DFT results

ordered Hf0.5Zr0.5O2 [Cmmm, No. 65], substitutional P impurity at the O site, on the 4g site with 1 Hf + 2 Zr neighbours at a mean 2.10 Å
functional: DFT (r2SCAN)
Bader charge of the P atom (defect charge +5): 2.33 e
Bader charge of the P atom (defect charge +3): 1.06 e
Bader charge of the P atom (defect charge -1): -1.41 e

zinc-blende GaSb [F-43m], P on Ga's site
functional: r2SCAN+rVV10
Bader charge of the P atom (defect charge +2): -0.53 e
Bader charge of the P atom (defect charge +1): -0.46 e
Bader charge of the P atom (defect charge 0): -0.39 e

B-tantalum(V) oxide, substitutional P impurity at the O site, on the 8f site with 2 Ta neighbours at a mean 1.92 Å
functional: DFT (r2SCAN)
Bader charge of the P atom (defect charge +7): 3.88 e
Bader charge of the P atom (defect charge +5): 2.38 e
Bader charge of the P atom (defect charge +3): 1.30 e
Bader charge of the P atom (defect charge -1): -0.88 e

beta-trisilicon tetranitride, P interstitial
functional: DFT (r2SCAN)
Bader charge of the P atom (defect charge +2): 0.99 e
Bader charge of the P atom (defect charge +1): 0.46 e
Bader charge of the P atom (defect charge 0): -0.13 e
Bader charge of the P atom (defect charge -1): -0.73 e
Bader charge of the P atom (defect charge -3): -1.87 e

wurtzite gallium mononitride [P6_3mc, No. 186], P interstitial
functional: DFT (r2SCAN)
Bader charge of the P atom (defect charge +3): 1.91 e
Bader charge of the P atom (defect charge +1): 0.94 e
Bader charge of the P atom (defect charge 0): 0.33 e
Bader charge of the P atom (defect charge -1): -0.12 e

clean GaN(10-10), neutral P atom on N's site, 1.32 nm² cell
functional: r2SCAN+rVV10
Bader charge of the P atom (in the top atomic layer): -0.88 e
Bader charge of the P atom (in the second atomic layer): -0.99 e
Bader charge of the P atom (in the third atomic layer): -1.14 e
Bader charge of the P atom (in the fourth atomic layer): -1.10 e
Bader charge of the P atom (in the sixth atomic layer): -1.11 e

As2Se3 (arsenic(III) selenide) [C2/m, No. 12], substitutional P impurity at the Se site, on the 4i site with 3 As neighbours at a mean 2.64 Å
functional: r2SCAN+rVV10
Bader charge of the P atom (defect charge +1): -0.07 e
Bader charge of the P atom (defect charge -1): -0.34 e

rutile SnO2 [P42/mnm], P on Sn's site
functional: DFT (r2SCAN)
Bader charge of the P atom (defect charge +1): 3.58 e

β-MoSi2 [P6222], P on Si's site
functional: DFT (r2SCAN)
remark: may be far off, from a poor partition
Bader charge of the P atom (defect charge +1): -0.78 e

In3AlAs4 [P-43m], interstitial P, an ordered alloy
functional: r2SCAN+rVV10
Bader charge of the P atom (defect charge +1): -0.46 e
Bader charge of the P atom (defect charge 0): -0.98 e

zincblende aluminium arsenide [F-43m, No. 216], substitutional P impurity at the As site
functional: DFT (r2SCAN)
Bader charge of the P atom (defect charge 0): -2.20 e

Ta3N5 [Cmcm], P on N's site, on the 8f site with 4 Ta neighbours at a mean 2.12 Å
functional: DFT (r2SCAN)
Bader charge of the P atom (defect charge +6): 2.30 e
Bader charge of the P atom (defect charge +4): 1.15 e
Bader charge of the P atom (defect charge 0): -1.17 e

cubic zinc telluride, substitutional P impurity at the Te site
functional: r2SCAN+rVV10
Bader charge of the P atom (defect charge -1): -0.89 e

α-Al2O3 [R-3c], P on Al's site
functional: DFT (r2SCAN)
Bader charge of the P atom (defect charge +2): 3.73 e
Bader charge of the P atom (defect charge 0): 2.16 e
Bader charge of the P atom (defect charge -1): 1.23 e
Bader charge of the P atom (defect charge -2): 0.56 e
Bader charge of the P atom (defect charge -4): -0.78 e

w-indium mononitride, P interstitial
functional: DFT (r2SCAN)
remark: the guest may have taken a host atom's site
Bader charge of the P atom (defect charge +5): 3.36 e

Zn2SnO4 [P4122], P on Zn's site, on the 4c site with 4 O neighbours at a mean 1.99 Å
functional: DFT (r2SCAN)
Bader charge of the P atom (defect charge +3): 3.87 e

hafnon (hafnium(IV) silicate), substitutional P impurity at the Hf site
functional: DFT (r2SCAN)
Bader charge of the P atom (defect charge +1): 3.74 e
Bader charge of the P atom (defect charge -1): 2.26 e
Bader charge of the P atom (defect charge -2): 1.43 e
Bader charge of the P atom (defect charge -3): 0.85 e

hexagonal cadmium(II) sulfide, substitutional P impurity at the S site
functional: r2SCAN+rVV10
Bader charge of the P atom (defect charge +3): 0.33 e
Bader charge of the P atom (defect charge -1): -0.88 e

h-boron nitride [P6_3/mmc, No. 194], substitutional P impurity at the B site
functional: r2SCAN+rVV10
Bader charge of the P atom (defect charge +2): 3.61 e
Bader charge of the P atom (defect charge +1): 2.81 e
Bader charge of the P atom (defect charge 0): 2.22 e

ordered Sc0.125Al0.875N [Cm, No. 8], substitutional P impurity at the Sc site, an ordered alloy
functional: DFT (r2SCAN)
Bader charge of the P atom (defect charge +2): 3.48 e
Bader charge of the P atom (defect charge 0): 1.96 e

cuprite (dicopper oxide), substitutional P impurity at the O site
functional: DFT (r2SCAN)
Bader charge of the P atom (defect charge 0): -0.42 e
Bader charge of the P atom (defect charge -1): -0.48 e

cubic BAs [F-43m], P on B's site
functional: DFT (r2SCAN)
Bader charge of the P atom (defect charge +2): -0.24 e
Bader charge of the P atom (defect charge +1): -0.23 e
Bader charge of the P atom (defect charge 0): -0.20 e

α-beryllium monoxide, P interstitial
functional: DFT (r2SCAN)
remark: the guest may have taken a host atom's site; this charge state isn't settled
Bader charge of the P atom (defect charge +3): 2.32 e
Bader charge of the P atom (defect charge -3): -2.34 e

wurtzite ZnO [P63mc], interstitial P
functional: DFT (r2SCAN)
Bader charge of the P atom (defect charge +1): 1.27 e
Bader charge of the P atom (defect charge 0): 0.43 e